At the PW91 level, the neutral tungsten vacancy in TaWN2 (space group P-6m2, #187) (36-atom cell) shows a density of states within about 0.4 eV of the Fermi energy of 0.189 states/eV per atom.
According to DFT-PBE, the (100) face of HfTiN (space group Pmn2_1, #31) (4.7 Å film) has an E_surf of 2.35 J m-2.
At the PBE0@PBE level, the (010) face of Al3AsSb2 (space group Imm2, #44) (12.7 Å film) shows an EA of 3.77 eV.
According to DFT-PBEsol, BaSrMgTeO6 (space group F-43m) has an a of 8.015 angstrom.
At the PBE+SOC level, YAg2 (space group I4/mmm) shows a density of states within about 0.2 eV of the Fermi energy of 0.394 states/eV per atom and an average electron speed at the Fermi level of 5.845 10⁵ m/s.
At the WC level, the (11-20) face of ordered Mg0.5Zn0.5S0.5Se0.5 (space group R3m, #160) (6.0 Å film) (remark: doubtful: it includes the strain energy of another functional's geometry) shows an E_surf of 0.52 J m-2.
At the DFT-PBEsol level, the (110) face of Ru2HgSi (space group P4/mmm, #123) (6.2 Å film) shows an E_surf of 1.74 J m-2.
At the DFT-PBEsol level, ordered W0.5Mo0.5Si2 (space group Cmmm, #65) shows a mean atomic volume of 13.4 Å³/atom.
At the DFT-PBEsol level, a neutral N vacancy (next to 3 Mo and 2 Zr) in ZrMoN2 (space group P-6m2) (32-atom cell) shows a density of states within about 0.4 eV of the Fermi energy of 0.450 states/eV per atom.
At the LDA (VWN) level, tin on the niobium site in NbMo2 (space group P-3m1, #164) (under +2.4% of biaxial strain in the (0001) plane ({111} on the underlying cubic axes), 25% Sn) shows a density of states within about 0.4 eV of the Fermi energy of 0.632 states/eV per atom.
According to AM05, Ni3SnPbS2 (space group R-3m) has a formation enthalpy of -0.37 eV per atom.
According to r²SCAN+rVV10, oxygen on the nitrogen site (site 4 of 4) in In5AlN6 (space group R3, #146) (16.7% O) has a calculated energy gap between occupied and unoccupied states of 0.000 eV.
According to DFT-PBEsol, neutral interstitial gallium in ordered In0.5Ga0.5Te (space group R-3m, #166) (28-atom cell, from the pure elements) has a formation enthalpy of 1.19 eV.
At the EAM (force field) level, the (11-20) face of Ti2TaW3 (space group P3m1, #156) (9.0 Å film) shows an E_surf of 1.97 J m-2.
According to MACE-MPA-0 (machine-learned potential), GaAlO3 (space group R3c) has an elastic stiffness coefficient c44 of 105.6 GPa, a Poisson's ratio (Hill) of 0.275, an aggregate compressional wave velocity V_P of 8.520 km/s, a speed of sound (shear waves, polycrystal) of 4.749 km/s and a Debye temperature from elastic constants of 748.2 K.
According to DFT-PBE, ordered Mg0.5CdZn0.5SO (space group Amm2, #38) has an aggregate compressional wave velocity V_P of 4.628 km/s, a speed of sound (shear waves, polycrystal) of 2.045 km/s and a Debye temperature from elastic constants of 254.9 K.